First-principles data

| crystal | functional | remark | hole barrier from the lower sheet into the upper [eV] |
|---|---|---|---|
| 1L-WSeTe/1L-lead iodide | r²SCAN+rVV10 with HSE06 band edges | this method failed a lab check: barrier for holes | -2.13 |
| 1L-magnesium bromide/1L-In2Se3-down | r²SCAN+rVV10 with HSE06 band edges | this method failed a lab check: barrier for holes | 2.54 |
| 1L-aluminum oxychloride/1L-palladium disulfide | r²SCAN+rVV10 with HSE06 band edges | this method failed a lab check: barrier for holes | 2.72 |
| 1L-calcium iodide/1L-SiH | r²SCAN+rVV10 with HSE06 band edges | this method failed a lab check: barrier for holes | 1.52 |
| 1L-lead(II) oxide/1L-platinum diselenide | r²SCAN+rVV10 with HSE06 band edges | this method failed a lab check: barrier for holes | -0.103 |
| 1L-W0.75Mo0.25Se2/1L-zirconium disulfide | r²SCAN+rVV10 with HSE06 band edges | this method failed a lab check: barrier for holes | -1.58 |
| 1L-platinum diselenide/1L-platinum disulfide | r²SCAN+rVV10 with HSE06 band edges | this method failed a lab check: barrier for holes | -0.990 |